HSE06-D3(BJ)//r²SCAN+rVV10 run on (101)-oriented α-cristobalite SiO2 with 4.9 single surface silanol groups per square nanometer, etch step (*O)SiF2(CH3) + HF(g) → *OH + SiF3(CH3)(g) (HF breaking the last Si-O back bond), in-plane cell area of 1.63 nm² (remark: r2SCAN+rVV10 missed its lab check on barriers) finished: Ea (from the adsorbed state) = 1.27 eV, transition state energy ETS referenced to the free reactants = 0.73 eV, transition-state energy relative to the adsorbed products = 1.04 eV
HSE06-D3(BJ)//r²SCAN+rVV10 run on otherwise H-saturated Ge(001)(2×1), reaction I* + H* → HI(g) (recombinative desorption) at the two atoms of one dimer (Ge-I and Ge-H), surface supercell of 2.56 nm² (remark: r2SCAN+rVV10 missed its lab check on barriers; no saddle was found) finished: E_act = 2.51 eV
HSE06-D3(BJ)//r²SCAN+rVV10 run on Si(100)-(2×1):H with one H per dimer atom, etch step (*Si)2(*SiH)Si• + COF2(g) → (*Si)2(*SiH)SiF + COF(g) (the dangling bond taking F from COF2), in-plane cell area of 1.18 nm² (remark: this method missed its lab check on barriers; semilocal DFT tends to lower or remove radicals' barriers) finished: Ea (from the adsorbed state) = 1.36 eV, transition state energy ETS referenced to the free reactants = 1.14 eV, transition-state energy relative to the adsorbed products = 1.70 eV, overall energy barrier (largest increase from any state to a subsequent one, including desorption) = 1.36 eV